First-principles data

With r2SCAN on r2SCAN+rVV10 geometries, we obtain for a C atom (bonded to O and Co) of intact adsorbed CoCp(CO)2 on bare monoclinic HfO2(-111) (coverage 0.76 per nm²) a C Bader charge (ground state) of 0.80 e.

With r2SCAN on r2SCAN+rVV10 geometries, we obtain for a C atom (bonded to 2 H and 2 C) of intact adsorbed (3-aminopropyl)triethoxysilane on F/a-SiO2 at 4.1 F atoms nm⁻² (surface coverage 0.69 nm⁻²) (remark: one small patch, and a learned potential made the glass; the surface is metastable, as it has a lower form) a C Bader charge (ground state) of 0.06 e, a final-state partial charge on C from Bader analysis, including the charge of the core hole of -1.10 e and an adsorbate Bader electron gain in the core-hole state (overstates charge transfer) of 0.08.

With r2SCAN on r2SCAN+rVV10 geometries, we obtain for a C atom (in C2H7GaNO; bonded to 3 H and N; one of 2 alike) of the adsorbed product of the step O-Ga(NMe2)2* + H2O → O-Ga(NMe2)(OH)* + HNMe2 (earlier: Ga(NMe2)3 monomer binds at O-H and loses NMe2 as HNMe2) on hydroxylated wurtzite ZnO(0001), with 5.6 bridging OH per nm² (coverage 0.92 per nm²) (remark: the slab has an unscreened polarization field; the product may have lower forms) a C Bader charge (ground state) of 0.32 e, a final-state partial charge on C from Bader analysis, including the charge of the core hole of -0.78 e and an adsorbate Bader electron gain in the core-hole state (overstates charge transfer) of 0.18.

With r²SCAN, we obtain for a pair made of a gallium-for-silicon substitution and a phosphorus-for-carbon substitution in 4H-SiC (4H stacking, q = 0, on lattice sites C (4 × Si, d = 1.89 Å) and Si (4 × C, d = 1.89–1.90 Å)) a mean Bader charge per atom for 2 C atoms lying 4.1 Å from the defect center of -2.77 e and a Bader charge on a single C atom at 5.3 Å from the defect centre of -2.79 e.

With r2SCAN on r2SCAN+rVV10 geometries, we obtain for a C atom (bonded to H and 2 C, and to Ru of the surface; one of 2 alike) of intact adsorbed HfCp2Me2 on bare Ru(0001) surface (surface coverage 0.99 nm⁻²) (remark: partly dissociated, with a bond stretched by over 18%) a C Bader charge (ground state) of -0.18 e, a final-state partial charge on C from Bader analysis, including the charge of the core hole of -1.23 e, an adsorbate Bader electron gain in the core-hole state (overstates charge transfer) of 0.81 and a CLS_max − CLS_min for C 1s over like atoms (initial state) of 0.23 eV.

With r2SCAN on r2SCAN+rVV10 geometries, we obtain for a C atom (in a molecule with no bond to the surface; bonded to 2 H and 2 C; one of 2 alike) of intact adsorbed tricarbonyl(1,3-cyclohexadiene)ruthenium on (0001)-oriented α-Al2O3 with its surface hydroxylated to 15.3 bridging OH per nm² (surface coverage 0.73 nm⁻²) a C Bader charge (ground state) of 0.06 e, a final-state partial charge on C from Bader analysis, including the charge of the core hole of -1.06 e and an adsorbate Bader electron gain in the core-hole state (overstates charge transfer) of 0.05.